Within rev-vdW-DF2, (CH3)2NNH2 on PF3-precovered Ru(0001) (2.9 PF3/nm²) (1.02 nm² cell) (remark: this method missed its lab check on clean surfaces) is found to have a chemisorption or physisorption energy (negative if bound) of -2.14 eV and a change in adsorption energy relative to the clean surface (positive = weaker binding) of -0.34 eV.
Within rev-vdW-DF2, SiH<sub>4</sub> adsorbed on a silicon-terminated NbSi<sub>2</sub>(10-12) slab precovered with 6.5 bromine atoms per nm² (slab area 1.53 × 10⁻¹⁴ cm² per cell) (remark: this method missed its lab check on clean surfaces; the surface itself rearranges) is found to have a chemisorption or physisorption energy (negative if bound) of -0.21 eV.
AlF<sub>3</sub> on Al-terminated Ni<sub>2</sub>Al<sub>3</sub>(10-11) was studied in RPBE//rev-vdW-DF2 (remark: the same calculation in rev-vdW-DF2 missed its lab check), where its chemisorption or physisorption energy (negative if bound) equals -2.05 eV and its formation energy w.r.t. Al(s) + HF(g) + H<sub>2</sub>(g) equals -5.57 eV.
Within r²SCAN+rVV10, SiH2Cl2 adsorbed on fluorinated hexagonal La2O3(0001), with 15.0 F per nm² (coverage 0.83 per nm², intact) (remark: not checked against measurements; one of several forms of this termination; the surface is metastable, as it has a lower form) is found to have an E<sub>slab</sub>+ads − E<sub>slab</sub> − E<sub>ads</sub>,free of -0.60 eV.
Within rev-vdW-DF2, MoI4 adsorbed on Si-terminated Mo3Si(110) precovered with 7.4 CH3 per nm² (1.35 nm² cell) (remark: this method missed its lab check on clean surfaces; the layer has a lower arrangement that the search missed) is found to have a chemisorption or physisorption energy (negative if bound) of -0.52 eV.
Within rev-vdW-DF2//r²SCAN+rVV10, Si<sub>2</sub>H<sub>6</sub> on bare tetragonal rutile TiO<sub>2</sub>(110) (molecularly adsorbed at 0.87 per nm²) (remark: not checked against measurements; depends on the slab's thickness; at best metastable, as a reacted form is lower in r2SCAN+rVV10) is found to have an E<sub>slab</sub>+ads − E<sub>slab</sub> − E<sub>ads</sub>,free of -0.59 eV.
atomic I adsorbed on Ni/Si-terminated NiSi(111) precovered with 1.9 (EtCp) per nm² (slab area 1.54 × 10⁻¹⁴ cm² per cell) was studied in rev-vdW-DF2 (remark: this method missed its lab check on clean surfaces), where its chemisorption or physisorption energy (negative if bound) equals -2.89 eV.
ZrCpCl3 adsorbed on Si-terminated ZrSi2(021) (axes c < a < b) was studied in r²SCAN+rVV10//rev-vdW-DF2 (remark: the same calculation in rev-vdW-DF2 missed its lab check), where its chemisorption or physisorption energy (negative if bound) equals -1.54 eV and its ΔE<sub>f</sub> [Zr(s), CH<sub>4</sub>(g), HCl(g), H<sub>2</sub>(g) reference] equals -0.79 eV.
C<sub>2</sub>H<sub>6</sub> on GaN(0001) terminated by a 3:1 mix of OH and H<sub>2</sub>O on the top Ga atoms (molecularly adsorbed at 0.95 per nm²) was studied in rev-vdW-DF2//r²SCAN+rVV10 (remark: not checked against measurements; the slab has an unscreened polarization field; the surface is metastable, as it has a lower form), where its E<sub>slab</sub>+ads − E<sub>slab</sub> − E<sub>ads</sub>,free equals -0.19 eV.
O3 adsorbed on Rh(111) precovered with 2.5 Me-amd per nm² (1.57 nm² cell, Me-amd: N,N'-dimethylacetamidinate) was studied in rev-vdW-DF2 (remark: this method missed its lab check on clean surfaces; includes a transfer of charge that depends on the cell, and is probably overstated; an adsorbed state may be short-lived; only a state on top of the layer, and a chemisorbed one may have been missed; it may split as it lands), where its chemisorption or physisorption energy (negative if bound) equals -1.27 eV.
AlI2(N(CH<sub>3</sub>)<sub>2</sub>) adsorbed on Al-terminated D0₂₃-ZrAl<sub>3</sub>(110) was studied in r²SCAN+rVV10//rev-vdW-DF2 (remark: the same calculation in rev-vdW-DF2 missed its lab check; some starts fell apart, so it may be short-lived), where its chemisorption or physisorption energy (negative if bound) equals -2.97 eV and its E<sub>form</sub> (ref. Al(s), CH<sub>4</sub>(g), NH<sub>3</sub>(g), HI(g), H<sub>2</sub>(g)) equals -3.14 eV.
Within optB88-vdW//rev-vdW-DF2, Co(acac)3 adsorbed on Co/Si-terminated CoSi(100) precovered with 20.5 Co per nm² (1.56 nm² cell, acac: acetylacetonate) (remark: the same calculation in rev-vdW-DF2 missed its lab check on clean surfaces) is found to have a chemisorption or physisorption energy (negative if bound) of -2.81 eV and a change in adsorption energy relative to the clean surface (positive = weaker binding) of -0.49 eV.
Within rev-vdW-DF2, the CH<sub>2</sub>NH adsorbate on the Al/Ru-terminated RuAl(110) facet (remark: this method missed its lab check) is found to have a chemisorption or physisorption energy (negative if bound) of -1.93 eV and a formation energy taking CH<sub>4</sub>(g), NH<sub>3</sub>(g) and H<sub>2</sub>(g) as reference states of 0.48 eV.
Within optB88-vdW//rev-vdW-DF2, SiH<sub>3</sub>N(CH<sub>3</sub>)<sub>2</sub> on Si-terminated CoSi<sub>2</sub>(111) with 0.7 iPr-DAD nm⁻² preadsorbed (1.49 nm² cell, iPr-dad: 1,4-diisopropyl-1,4-diazabutadiene) (remark: the same calculation in rev-vdW-DF2 missed its lab check on clean surfaces; it may split as it lands) is found to have a chemisorption or physisorption energy (negative if bound) of -1.01 eV.
ClF<sub>3</sub> on Ge(100)-(2×1) bearing an OH–H pair on every dimer in the same-side (non-alternating) arrangement along the row (molecularly adsorbed at 0.78 per nm²) was studied in rev-vdW-DF2//r²SCAN+rVV10 (remark: not checked against measurements; at best metastable, as a reacted form is lower in r2SCAN+rVV10), where its E<sub>slab</sub>+ads − E<sub>slab</sub> − E<sub>ads</sub>,free equals -0.96 eV.
Within HSE06-D3//r²SCAN+rVV10, OH(ads) on β-Si<sub>3</sub>N<sub>4</sub>(10-10), surface termination 4.5 NH<sub>2</sub>/nm² + 4.5 NH/nm² (molecularly adsorbed at 0.76 per nm²) (remark: not checked against measurements; at best metastable, as a reacted form is lower in r2SCAN+rVV10; a bond of the surface opens) is found to have an E<sub>slab</sub>+ads − E<sub>slab</sub> − E<sub>ads</sub>,free of -0.89 eV.
Within optB88-vdW//rev-vdW-DF2, N<sub>2</sub> adsorbed on the Mo(110) surface precovered with 2.9 × 10^14 (CH<sub>3</sub>)<sub>3</sub>CN/cm² (slab area 1.75 × 10⁻¹⁴ cm² per cell) (remark: the same calculation in rev-vdW-DF2 missed its lab check on clean surfaces) is found to have a chemisorption or physisorption energy (negative if bound) of -1.37 eV.
IrCl(CO)<sub>3</sub> on B-precovered Ir(111) (21.3 B/nm²) (slab area 1.03 × 10⁻¹⁴ cm² per cell) was studied in r²SCAN+rVV10//rev-vdW-DF2 (remark: the same calculation in rev-vdW-DF2 missed its lab check on clean surfaces; the surface itself rearranges; an adsorbed state may be short-lived; the search may have missed a lower arrangement of the layer), where its chemisorption or physisorption energy (negative if bound) equals -2.71 eV.
Within RPBE-D3//r²SCAN+rVV10, benzene adsorbed on Si(111), with one H on each top Si atom (molecularly adsorbed at 0.87 per nm²) (remark: not checked against measurements) is found to have an E<sub>slab</sub>+ads − E<sub>slab</sub> − E<sub>ads</sub>,free of -0.33 eV.
GaMe3 adsorbed on α-cristobalite SiO2(101) with 4.9 OCH3 per nm² (molecularly adsorbed at 0.61 per nm²) was studied in RPBE-D3//r²SCAN+rVV10 (remark: not checked against measurements; at best metastable, as a reacted form is lower in r2SCAN+rVV10), where its E<sub>slab</sub>+ads − E<sub>slab</sub> − E<sub>ads</sub>,free equals -0.50 eV.
SiH2I2 adsorbed on amorphous Al2O3 with 7.2 F per nm² (coverage 0.90 per nm², intact) was studied in HSE06-D3//r²SCAN+rVV10 (remark: not checked against measurements; one small patch, and a learned potential made the glass; the surface is metastable, as it has a lower form), where its E<sub>slab</sub>+ads − E<sub>slab</sub> − E<sub>ads</sub>,free equals -1.08 eV.
CO<sub>2</sub>-adsorbed hydroxylated bixbyite In<sub>2</sub>O<sub>3</sub> (111) surface, 3.4 bridging OH groups/nm² (molecularly adsorbed at 0.56 per nm²) was studied in HSE06-D3//r²SCAN+rVV10 (remark: not checked against measurements; a bond of the surface opens), where its E<sub>slab</sub>+ads − E<sub>slab</sub> − E<sub>ads</sub>,free equals -1.02 eV.
Within r²SCAN+rVV10//rev-vdW-DF2, AlH3(N(CH3)3) adsorbed on Al-terminated θ-CuAl2(001) precovered with 6.2 I per nm² (slab area 1.46 × 10⁻¹⁴ cm² per cell) (remark: the same calculation in rev-vdW-DF2 missed its lab check on clean surfaces; the layer rearranges into a higher form than its reference, and a lower one may exist) is found to have a chemisorption or physisorption energy (negative if bound) of -1.27 eV and a change in adsorption energy relative to the clean surface (positive = weaker binding) of 0.73 eV.
Within rev-vdW-DF2//r²SCAN+rVV10, Hf(NEtMe)4 adsorbed on bare MgO(100) (molecularly adsorbed at 0.71 per nm²) (remark: not checked against measurements) is found to have an E<sub>slab</sub>+ads − E<sub>slab</sub> − E<sub>ads</sub>,free of -1.26 eV.